formula; system; functional; remark; shortest Al-O bond distance [Å]; largest bonded Al–O distance [Å]; surface–adsorbate Al–O bond length [Å]
non-crystalline Al2O3 carrying 7.2 OH per nm² of surface; "surface Al atom (bonded to 5 O, and to O of the adsorbate; 1.9 Å below the adsorbate-free surface's top heavy atom) beside intact adsorbed Hf(OEt)4, coverage 0.45 per nm²"; r2SCAN+rVV10; "one small patch, and a learned potential made the glass; the surface is metastable, as it has a lower form; a bond of the surface opens"; 1.83; 2.22; 1.84